First-principles data

[HSE06 at r²SCAN's lattice] HfO2 (Pca21), C on O's site next to interstitial H, charge +1, at a 3-fold site of O, C1 symmetry, local vibrational mode: the 3rd highest of 4, a bend or wag of H across its bond to C: vibrational frequency in the harmonic approximation = 898 cm-1
[r²SCAN molecular dynamics] initially clean Cu(111) with 1.5 O atoms added per nm², recoil ejection of O from the surface, outermost O atom with 3 O-Cu bonds to the surface, recoil along the outward surface normal, 0.66 nm² cell, 0 K (remark: not checked against measurements; may be off, as the trajectory didn't conserve energy well): outward kinetic energy of escaped oxygen (estimated, 5.02 eV recoil) = 0.10 eV
[r²SCAN on HSE06 geometries] 4H-silicon carbide (P6₃mc), complex formed by germanium at the silicon position and vanadium at the silicon position, 4H polytype, charge 0, spin 1/2, on the hexagonal site of Si and the quasi-cubic site of Si, about Cs symmetry, nucleus: Ge with 4 C at 1.95 to 1.97 Å, part of the defect, 3.14 Å from the atom with the most spin (remark: the isotropic part lacks core polarization): a_iso(⁷³Ge) = -0.48 MHz, ⁷³Ge axial hyperfine parameter b (defined by A∥ = a + 2b) = 0.22 MHz
[optB88-vdW//rev-vdW-DF2] O₂(ads) → 2 O(ads) on the Ru(10-15) surface with a preadsorbed dmpd coverage of 1.2 nm⁻², 1.69 nm² cell, dmpd: 2,4-dimethylpentadienyl (remark: not checked against measurements; an adsorbed state may be short-lived; it may split as it lands): reaction energy E_rxn, non-interacting separate adsorbates = -3.48 eV
[TASK] a Ga vacancy near the interface of HfO2 on GaAs(110), 3.3 Å into the GaAs from interface 2, the lower (110) face of GaAs against HfO2, at a site bonded to 4 As (remark: one site in one model; a metastable level in HSE06; the defect moves or rebonds away from this site; includes a wider rearrangement of the stack; not converged with the cell's size; the same calculation in HSE06 missed its lab check): +3/+2 trap level above the GaAs valence band edge = 0.24 eV
[DD-PBE0 on HSE06 geometries] monoclinic ZrO2 (P21/c), Nb on Zr's site next to a vacancy of O, charge +2, spin 1/2, on the O site with 3 Zr at a mean 2.09 Å, about C1 symmetry, nucleus: O with 1 Nb at 2.00 Å and 3 Zr at 2.19 to 2.32 Å, 2.0 Å from the atom with the most spin: a_iso(¹⁷O) = -5.18 MHz, anisotropic ¹⁷O hyperfine coupling constant b (A∥ = a + 2b) = -4.71 MHz, eQV_zz/h at the ¹⁷O nucleus = 1.42 MHz, Voronoi spin population of the atom = 0.029 electrons
[r²SCAN+rVV10] α-cristobalite SiO2(101) with 4.9 single silanols per nm², band of the antisymmetric C-H stretch of CH3 bonded to Si (6 modes per cell) at the reacting site before the step O-SiMe3* + Si2Cl6 → O-Si(SiCl3)Cl2* + SiMe3Cl (earlier: SiMe3(NMe2) binds at O-H and loses NMe2 as HNMe2; SiCl3 = trichlorosilyl), 1.6 nm² cell (remark: not checked against measurements): IR intensity per cell with the field normal to the surface = 17 km/mol
[HSE06 on r²SCAN geometries] amorphous In-Ga-Zn oxide (In:Ga:Zn = 4:1:1), O atom (bonded to 2 In and 1 Ga; 3.40 Å from the defect) at an O vacancy holding one H (charge +1; as H on metal; the missing O was bonded to 2 In, 1 Ga and 1 Zn; nearest metals Ga at 1.6 Å, Zn at 2.1 Å, In at 2.4 Å, In at 2.5 Å and Ga at 3.2 Å) (remark: such values missed their lab check; a learned potential made the glass): ¹⁷O C_Q = 5.91 MHz
[rev-vdW-DF2] (0001) face of beta-Si₃N₄ carrying 6.0 NH₂ sites and 6.0 NH sites per nm², band of the antisymmetric N-C stretch of CH3 bonded to N (2 modes per cell) at the reacting site after the step N-H* + Hf(NMe2)4 → N-Hf(NMe2)3* + HNMe2, simulation cell of 1.5 nm² (remark: not checked against measurements; the product may have lower forms): IR intensity per cell with the field normal to the surface = 12 km/mol
[r²SCAN+rVV10] bare Pd(111), O atom (in OH; bonded to H, and to 3 Pd of the surface) of the adsorbed product of the step H2O → OH* + H* (H2O dissociates at a bond to H), coverage 0.95 per nm² (remark: the product may have lower forms): interatomic distance between bonded O and H atoms = 0.96 Å, closest O–Pd contact distance to the surface = 2.15 Å, d_max(O–Pd) to the surface = 2.16 Å, z − z(top heavy atom of the adsorbate-free surface) = 1.4 Å
[r²SCAN+rVV10//rev-vdW-DF2] MoO₂Br₂* dissociation to MoOBr₂* + O* on CO/Mo(110) with 10.7 CO species/nm², A = 1.12 nm² (remark: the same calculation in rev-vdW-DF2 missed its lab check on clean surfaces' barriers; the saddle has no imaginary mode on a rigid slab; further bonds break past the saddle): transition-state destabilisation relative to the clean surface, both energies referenced to the gas (positive = less stable) = 4.15 eV
[rev-vdW-DF2] bond scission in adsorbed SiICH₃ yielding SiCH₃* + I* on the Si/Ti-terminated (131) plane of the C54 polymorph of TiSi₂ (Miller indices for a < b < c) (remark: this method missed its lab check): activation energy from the adsorbed reactant = 0.06 eV
[PW6B95-D3(BJ)//ωB97X-D3(BJ)] In(CH₃)F₂···Ga(CH₃)₂F product complex formed by gas-phase ligand exchange between InF₃ and Ga(CH₃)₃, spin multiplicity 1 (remark: not checked against measurements): enthalpy at 298 K with respect to the infinitely separated reactants = -277.9 kJ/mol
[harmonic transition-state theory on r²SCAN+rVV10//rev-vdW-DF2] reaction Rh(C2H4)2(acac)* → Rh(C2H4)2* + acac* on Rh(111) precovered with 10.2 H per nm², 1.57 nm² cell, acac: acetylacetonate (remark: the same calculation in rev-vdW-DF2 missed its lab check on clean surfaces' barriers; any barrier to entering the layer is left out; the slab's lower magnetic state isn't used; may be too fast, as any rise to the separated fragments isn't counted): log10 of the unblocked reaction probability per gas-surface encounter at 300 °C (no blocking by the layer) = 0.0
[r²SCAN molecular dynamics] Si(100)-2×1 fully covered by F-Si-Si-F dimers, one impact of a neutral 75 eV Ar atom, 0° incidence, aimed 0.1 Å from the midpoint of the widest opening between the uppermost atoms, line of flight 1.89 Å from a Si atom lying 1.2 Å beneath the top and 0.15 Å from another Si atom lying 2.5 Å beneath the top, T_slab = 0 K, depths below the topmost host atom (negative above) (remark: one trajectory, not a mean): E_kin,proj(t = 0.7 fs) = 75.03 eV, E_kin,proj(t = 4.1 fs) = 75.00 eV, E_kin,proj(t = 7.5 fs) = 74.90 eV, E_kin,proj(t = 10.9 fs) = 74.80 eV, E_kin,proj(t = 14.4 fs) = 74.30 eV, E_kin,proj(t = 17.8 fs) = 72.07 eV
[ωB97M-V//ωB97X-D3(BJ)] gas-phase dissociation InCl2(hmds)⁺ → InCl(hmds) + Cl⁺, hmds: bis(trimethylsilyl)amido (remark: not checked against measurements): D(0 K) = 8.58 eV